First-principles data

[LDA] tetragonal (P42/nmc) ZrO2 with Sc on 18.8% of the cation sites and compensating vacancies on 4.69% of the O sites, stress-free, one quasi-random Zr26Sc6O61 cell (remark: not checked against measurements): mean optical permittivity = 5.43
[r2SCAN+rVV10] polar orthorhombic HfO₂ (space group Pca2_1) with 12.5% of the cations replaced by Al and 6.25% of the anions replaced by F, σ = 0, single SQS configuration, Hf₂₈Al₄O₆₀F₄ (remark: not checked against measurements; a more distorted form of the stress-free polar phase is lower): mean optical permittivity = 4.43
[PBEsol] polar orthorhombic (Pca21) HfO2 with Eu on 6.25% of the cation sites and compensating vacancies on 1.56% of the O sites, stress-free, one quasi-random Hf30Eu2O63 cell (remark: not checked against measurements): mean optical permittivity = 5.09
[PBEsol] t-phase Hf₀.₅Zr₀.₅O₂ (P42/nmc) with 6.25% Sc (cation-site basis) and 1.56% compensating O vacancies (O-site basis), polar-phase (001) in-plane lattice, ε∥ = -1%, this phase in its lowest-energy epitaxial orientation, single quasirandom Hf₁₅Zr₁₅Sc₂O₆₃ supercell (remark: not checked against measurements): mean optical permittivity = 5.34